{"compound": "cubic NaK2AsCl6", "space_group": "Fm-3m", "system": "under an applied pressure of 2 GPa", "method": "PBEsol", "electron effective mass [m₀]": 0.50}
{"compound": "trigonal ordered Mg0.5Cd0.5Te", "space_group": "P3m1", "system": "+1.5% biaxial strain in (0001), no Poisson relaxation", "method": "r²SCAN", "electron effective mass [m₀]": 0.14}
{"compound": "tetragonal SnZrBa2O6", "space_group": "P4/mmm", "system": "+2.4% isotropic strain within the (001) plane", "method": "PBE", "electron effective mass [m₀]": 0.30}
{"compound": "rhombohedral ordered Sc0.75Al0.25N", "space_group": "R-3m", "method": "PBE", "remark": "doubtful: the gap is so narrow that the bands may be inverted", "electron effective mass [m₀]": 0.28}
{"compound": "Ba2YBiO6", "space_group": "P4/mmm", "method": "LDA", "remark": "doubtful", "electron effective mass [m₀]": 0.35}
{"compound": "cubic barium zirconate", "space_group": "Pm-3m", "system": "under an applied pressure of 9 GPa", "method": "PBE", "electron effective mass [m₀]": 0.48}
{"compound": "ScInN2", "space_group": "P3m1", "method": "PBE", "electron effective mass [m₀]": 0.20}
{"compound": "Pt2TiS2Se4", "system": "2D sheet, uniaxially strained by +1% along a shortest lattice vector", "method": "LDA", "remark": "doubtful: the k-points may have missed a band edge, or a crossing of bands", "electron effective mass [m₀]": 1.05}
{"compound": "cubic AlNaCs2Cl6", "space_group": "Fm-3m", "system": "-2% isotropic strain within the (001) plane", "method": "GLLB-SC", "electron effective mass [m₀]": 0.52}
{"compound": "trigonal CO2 (carbon dioxide)", "space_group": "P3221", "method": "PBEsol", "electron effective mass [m₀]": 1.08}
{"compound": "SnMgSSe", "space_group": "Pmm2", "system": "on the lattice of PbMgSSe", "method": "r²SCAN", "electron effective mass [m₀]": 0.46}
{"compound": "rhombohedral ordered AgTa0.5Nb0.5O3", "space_group": "R3", "system": "+1.5% isotropic strain within the (0001) plane", "method": "optB86b-vdW", "electron effective mass [m₀]": 0.70}